Formula & Space group & System & Method & Remark & Result \\
\hline
Pd4Au4Ag & I4/mmm & (100) surface, 4.2 Å film & rev-vdW-DF2 & - & work function 5.42 eV \\
cubic Zr3HfO & #221 & - & GGA-PBEsol & - & bulk modulus 141 GPa \\
Mg6CuGaO8 & P4/mmm & neutral Mg vacancy (site 1 of 3), 32-atom cell, from the pure elements & r²SCAN & - & formation energy 4.12 eV \\
Co23B6 & Fm-3m & - & r2SCAN+rVV10 & - & density of states within about 0.4 eV of the Fermi level 0.908 states/eV per atom; spin polarisation near the Fermi level -61.75 %; largest spin moment on one atom 2.230 μB \\
ordered BiSbS1.5Te1.5 & - & neutral Bi-on-Te antisite defect (next to 2 Bi and 1 Sb) in a sheet, 20-atom cell & optB88-vdW & doubtful & net spin moment of the cell 0.000 μB; largest spin moment on one atom 0.000 μB \\
MgNi4P2 & R-3m & (11-20) surface, 3.8 Å film & LDA & - & work function 4.57 eV \\
cubic barium silicofluoride(110) surface & #225 & 6.0 Å film & HSE12+SOC & - & electron affinity 1.88 eV \\
monoclinic MgAs3P & #7 & - & r2SCANh & doubtful: it includes the strain energy of another functional's geometry & energy of mixing from MgP4 and MgAs4 in the P21/c structure 22.05 meV/atom \\
trigonal Al3InSc2N6 & #164 & B-on-Al substitution (site 2 of 2), 1 in 12 & N12 & - & substitution energy 3.80 eV \\
hexagonal ZnCoLa(10-10) surface & #189 & 18.2 Å film & optPBE-vdW & - & theoretical band gap 0.00 eV \\
trigonal Al3Pt2 & #164 & Sc-on-Al substitution (6-fold site), 1 in 18 & r²SCAN & - & density of states within about 0.4 eV of the Fermi level 0.203 states/eV per atom \\
VMoN2 & Pmm2 & - & PBEsol+DMFT & - & largest lasting moment of a d shell in the paramagnet 0.135 μB; largest instantaneous moment of a d shell 1.689 μB; mass enhancement of the quasiparticles 1.185 \\
trigonal SnZr2HfSe8 & #164 & vanadium-on-Sn substitution, 1 in 4 & MACE-MPA-0 (machine-learned potential) & doubtful: it includes the strain energy of another functional's geometry & substitution energy -0.69 eV \\
hexagonal InPdTi & #189 & - & LAK & - & density of states within about 0.4 eV of the Fermi level 0.691 states/eV per atom \\
SrAsH & P21/m & Si substituting for As, 1 in 16 & r²SCAN & - & lattice constant a 4.372 Å; lattice constant b 4.795 Å; lattice constant c 6.468 Å; mean distance from the doped site to its nearest neighbour 1.554 Å; change in volume per atom 0.240 % \\
trigonal MoW2SiC4(11-20) surface & #156 & 6.2 Å film & mTASK & doubtful: the cells may differ in a second way, such as a distortion that only some of them made, so their differences needn't come from the stated change & density of states within about 0.2 eV of the Fermi level 0.252 states/eV per atom \\
tetragonal Ag4Mg2Ba & #139 & neutral Mg-on-Ag antisite defect, 28-atom cell & r2SCAN+D3(BJ) & - & density of states within about 0.4 eV of the Fermi level 0.377 states/eV per atom \\
trigonal ZnHg2Te3 & #156 & Li-on-Hg substitution (site 1 of 2), 1 in 8 & GGA-PBEsol & - & substitution energy -0.88 eV \\
Hf6NO & P-31c & S substituting for N, 1 in 4 & GGA-PBEsol & - & substitution energy 1.58 eV \\
LiReO3 & R3c & (11-20) surface, 5.1 Å film & HSE & - & theoretical band gap 0.00 eV \\
A15 IrCr3 & - & Mg-on-Ir substitution, 25% Mg & r2SCAN+SOC & - & density of states within about 0.4 eV of the Fermi level 1.107 states/eV per atom \\
cubic AlCr6P & #200 & Cu-on-Cr substitution, 1 in 24 & r2SCAN+rVV10 & - & substitution energy 1.54 eV \\
orthorhombic CsC(010) surface & #62 & 7.4 Å film & r²SCAN & doubtful: the cells may differ in a second way, such as a distortion that only some of them made, so their differences needn't come from the stated change & surface energy 0.25 J/m2 \\
triclinic ordered TiTa0.75Nb0.25C2 & #2 & S-on-C substitution (site 4 of 4), 1 in 16 & PET-MAD-S 1.6 (machine-learned potential) & - & substitution energy 0.44 eV \\
LaNiGe & P63/mmc & - & PET-OMat-S (machine-learned potential) & without LO-TO splitting & highest zone-center phonon 230 cm-1 \\
Fr2TeS2 & Cmc21 & (110) surface, 6.4 Å film & r²SCAN & - & surface energy 0.17 J/m2 \\
K2Na2Ag2SbBi & Pm & - & GGA-PBEsol & - & electron effective mass 0.21 m_e \\
Sr2Mn2SnO8 & C2/m & - & GGA-PBEsol & - & bulk modulus 126 GPa \\
tetragonal Cu2Ba3O6(101) surface & #139 & 3.8 Å film & optPBE-vdW & doubtful: it includes the strain energy of another functional's geometry & surface energy 0.81 J/m2 \\
2H-NbS2 & P63/mmc & Bi substituting for S, 1 in 16 & GFN1-xTB (tight binding) & - & density of states within about 0.4 eV of the Fermi level 0.886 states/eV per atom \\
monoclinic Cu7Pt3(010) surface & #12 & 7.5 Å film & r²SCAN & - & density of states within about 0.2 eV of the Fermi level 0.416 states/eV per atom \\
orthorhombic ordered MgS0.25Te0.75 & #31 & Sb-on-S substitution, 1 in 4 & M11 & - & theoretical gap between filled and empty levels 5.150 eV; net spin moment of the cell 1 μB; largest spin moment on one atom 0.458 μB \\